O interstitial in amorphous InGaZnO₄ (cooling rate 3 K/ps), at a site where it rests at charge 0 as a peroxide ion, with O bonded to Ga at 1.89 Å, Zn at 2.01 Å, Ga at 2.27 Å, and O bonded to Ga at 1.96 Å, Zn at 2.26 Å by DD-PBE0 (remark: a learned potential made the glass; not checked against measurements, and a related check on crystals missed; one site in one model) => (0/2-) level's depth below the conduction band minimum 1.40 eV, (0/2-) level relative to the valence band maximum 2.12 eV